Benchmark for NbS2 (R3m)

Density. Calculations give 3.92 g/cm³ with DFT (PBE). Experiment gives 4.4 g/cm³ (rhombohedral, 298 K) and 4.54 g/cm³.